At the r2SCAN level, the (0001) surface of Fe8Ga in R-3 shows a surface energy of 2.55 J/m2.
At the r2SCAN level, the (100) face of monoclinic niobium oxyphosphate in P2₁/c (remark: may be polar) shows a surface energy of 2.22 J/m2.
According to r2SCAN, the (001) surface of La3Sc5O12 in Pm has a surface energy of 1.30 J/m2.
At the r2SCAN level, the (101) face of orthorhombic Gd₂LiNaSi₄N₈ in Pca2₁ (remark: perhaps lowered by a distortion) shows a surface energy of 1.76 J/m2.
At the r2SCAN level, the (10-14) surface of PrAlO3 in R-3c shows a surface energy of 1.57 J/m2.
According to r2SCAN, the (001) face of monoclinic Sc₃Y₂O₇ in C2/m has a surface energy of 1.49 J/m2.
According to r2SCAN, the (310) face of tetragonal Al₆Ga₈Sr₁₂O₃₂Te in I-4 has a surface energy of 0.97 J/m2.
At the r2SCAN level, the (110) face of β-tantalum in P4₂/mnm shows a surface energy of 2.77 J/m2. As measured, Ta (bcc, Im-3m) has a mean surface energy of 2.9 J/m² (best value, extrapolated to 0 K).
According to PBEsol, the (010) face of orthorhombic Ta₃ScC₃ in Cmcm has a surface energy of 1.98 J/m2.
At the r2SCAN level, the (12-1) face of monoclinic NiBiKO₃ in P2₁/m (spin-unpolarized) shows a surface energy of 0.45 J/m2.
According to r2SCAN, the (20-21) surface of Ru8B3 in P63/mmc has a surface energy of 2.87 J/m2.
According to r2SCAN, the (100) face of triclinic TaLi₈O₆ in P-1 has a surface energy of 0.00 J/m2.
According to r2SCAN, the (011) surface of KAg3Ru2(SO4)6 in P-1 (remark: may be polar) has a surface energy of 0.26 J/m2.
According to r2SCAN, the (411) face of orthorhombic AlGaCa₂O₅ in Ima2 (remark: may be polar) has a surface energy of 1.52 J/m2.
At the r2SCAN+rVV10 level, the (100) surface of GdCuHg7Cd3Te4Se8 in P1 shows a surface energy of 0.26 J/m2.
At the r2SCAN+U level, the (0001) face of rhombohedral lead nickel vanadate in R-3 shows a surface energy of 0.32 J/m2.
At the r2SCAN+rVV10 level, the (001) surface of Gd5IrSb4 in I4/m shows a surface energy of 0.72 J/m2.
According to r2SCAN, the (103) face of orthorhombic AlNiTi in Imma has a surface energy of 2.16 J/m2.
According to r2SCAN, the (010) face of triclinic GaCd₇Mg₂₃CuO₃₂ in P1 (remark: may be polar) has a surface energy of 1.34 J/m2.
At the r2SCAN level, the (10-10) face of hexagonal titanium phosphide in P6₃/mmc shows a surface energy of 1.38 J/m2.
According to r2SCAN, the (11-20) surface of PbGd12In3O24 in R-3 has a surface energy of 1.19 J/m2.
According to r2SCAN+rVV10, the (301) surface of Cs2NbI4F2 in I4/mmm has a surface energy of 0.17 J/m2.
According to r2SCAN, the (013) surface of Nd2Ni2Al in Immm (no spin) has a surface energy of 1.20 J/m2.
At the r2SCAN level, the (130) face of orthorhombic HfCuCsTe₃ in Cmcm shows a surface energy of 0.27 J/m2.